1. Ba$_{2}$ZrHfO$_{6}$ (P4/mmm): MACE-MPA-0 (machine-learned potential) formation enthalpy -3.45 eV per atom